{"formula": "Ta2NbW3C6", "sg": "Cm", "case": "Mo-for-W substitution (site 2 of 3), 1 of 6 replaced", "xc": "GGA-PBEsol", "energy of substitution [eV]": -0.02}
{"formula": "Ni6Zn2Ge", "case": "(10-10) surface slab, approximately 12 Å thick, indexed in the ordered unit cell, with Pd on the outermost Ni sites", "xc": "AM05", "density of states within about 0.2 eV of the Fermi energy [states/eV per atom]": 0.722}
{"formula": "RhCo5Ni2", "sg": "Pmmn", "case": "(100) facet, t_film = 4.0 Å", "xc": "GGA-PBEsol", "density of states within about 0.2 eV of the Fermi energy [states/eV per atom]": 1.129, "largest local spin magnetic moment μ_spin [μB]": 1.869}
{"formula": "V8Co", "sg": "I4/mmm", "case": "(110) facet, t_film = 6.2 Å", "xc": "r²SCAN", "surface energy [J/m2]": 3.02}
{"formula": "Sc4CNSe2", "sg": "P2/m", "case": "Ti-for-Sc substitution (next to 2 C and 1 N), 1 of 16 replaced", "xc": "PBEsol+DMFT", "largest lasting magnetic moment of any d shell in the paramagnetic regime [μB]": 0.218, "maximum short-time (τ = 0) d-shell moment [μB]": 1.543}
{"formula": "BaFeCoP2", "sg": "I-4m2", "case": "neutral Fe vacancy, simulation box of 25 atoms", "xc": "r²SCAN", "mean radial shift ⟨Δr⟩ of the defect's first neighbours (negative if inward) [Å]": -0.082, "maximum host-atom displacement [Å]": 0.114}
{"formula": "MgAg2GeTe4", "sg": "I-42m", "xc": "HSE", "calculated occupied-unoccupied gap [eV]": 0.788}
{"formula": "Ti3Mo2Al", "sg": "P4/mmm", "case": "neutral interstitial N atom, supercell size: 24 atoms, reference: pure elements", "xc": "DFT-LDA", "remark": "doubtful: it includes the strain energy of another functional's geometry", "E_form [eV]": -2.83}
{"formula": "BaLaCuS3", "sg": "P21/m", "xc": "r²SCAN", "remark": "doubtful", "hole effective mass mh* harmonically averaged over directions [m0]": 1.644}
{"formula": "Y8C2Bi3Sb", "sg": "Amm2", "xc": "MACE-MPA-0 (machine-learned potential)", "Voigt–Reuss–Hill shear modulus [GPa]": 19.66, "modulus of elasticity (Hill average) [GPa]": 53.07, "max. Γ phonon freq. (computed cell) [cm⁻¹]": 481.3, "excess enthalpy over a mechanical mixture of I4/mmm Y4CSb2 and I4/mmm Y4CBi2 [meV/atom]": 1.294, "VRH Poisson's ratio": 0.349, "polycrystalline longitudinal sound velocity [km/s]": 3.573}
{"formula": "In2AlAsSb2", "sg": "P3m1", "case": "Si-for-Al substitution (next to 4 Sb), dopant: Si, 25%", "xc": "TM", "remark": "doubtful", "net spin magnetic moment per cell [μB]": 0.145, "largest local spin magnetic moment μ_spin [μB]": 0.033}
{"formula": "Sc4Sb3Se", "sg": "Pmm2", "xc": "r²SCAN", "lattice parameter a [Å]": 4.089, "unit-cell edge length b [Å]": 6.821, "length of lattice vector c [Å]": 7.099}
{"formula": "Cs2HgF5", "sg": "P4/mmm", "xc": "GGA-PBEsol", "density of states within about 0.4 eV of the Fermi energy [states/eV per atom]": 0.443}
{"formula": "YSc2In3Se6", "sg": "C2/m", "xc": "HSE", "calculated width of the largest electronic gap close to EF [eV]": 0.782, "calculated occupied-unoccupied gap [eV]": 0.782}
{"formula": "Ti2Rh8Zn3InGa2", "sg": "I4/mmm", "xc": "GGA-PBEsol", "heat of formation [eV atom⁻¹]": -0.68}
{"formula": "TiPd3Zn2", "sg": "P4/mmm", "case": "neutral Pd vacancy (next to 4 Pd and 8 Zn), supercell size: 24 atoms, reference: pure elements", "xc": "optPBE-vdW", "remark": "doubtful: it includes the strain energy of another functional's geometry", "E_form [eV]": 1.15}
{"formula": "Ti2Rh2CoCuAl2", "sg": "P-4m2", "case": "Ni-for-Co substitution, 1 of 4 replaced", "xc": "r²SCAN", "lattice parameter a [Å]": 4.250, "length of lattice vector c [Å]": 6.024, "average distance from the impurity site to the 8 nearest atoms [Å]": 2.610, "relative variation of the volume per atom [%]": 0.126}
{"formula": "Ti2NbSb", "sg": "P4/mmm", "case": "(110) facet, t_film = 12.2 Å", "xc": "r²SCAN", "surface energy [J/m2]": 1.43}
{"formula": "InAl4As3Sb2", "sg": "Imm2", "case": "(010) facet, t_film = 4.2 Å", "xc": "HSE12s", "calculated energy band gap [eV]": 1.96}
{"formula": "BaTiO3", "sg": "C2221", "case": "Gd-for-Ba substitution (site 1 of 2), 1 of 6 replaced", "xc": "GGA-PBEsol", "remark": "doubtful: the result may have an error that comes from the set-up or the analysis", "average distance from the impurity site to the 12 nearest atoms [Å]": 2.787}
{"formula": "Ba3As", "sg": "R-3m", "xc": "r²SCAN", "density of states within about 0.2 eV of the Fermi energy [states/eV per atom]": 0.981, "average Fermi velocity [10⁵ m/s]": 2.197}
{"formula": "Y2FeGa6", "sg": "Fm-3m", "xc": "GGA-PBEsol", "remark": "without LO-TO splitting", "highest optical phonon frequency at Γ [cm⁻¹]": 268}
{"formula": "Hf2ZnSi", "sg": "P21/m", "xc": "BEEF-vdW", "remark": "doubtful: it includes the strain energy of another functional's geometry", "heat of formation [eV atom⁻¹]": -0.50}
{"formula": "Pd13Ni2", "sg": "P-1", "xc": "MACE-MPA-0 (machine-learned potential)", "Voigt–Reuss–Hill shear modulus [GPa]": 49.17, "modulus of elasticity (Hill average) [GPa]": 133.0, "VRH Poisson's ratio": 0.352, "polycrystalline longitudinal sound velocity [km/s]": 4.402, "transverse sound velocity vt of the polycrystalline aggregate [km/s]": 2.102, "Debye characteristic temperature from elastic data [K]": 285.8}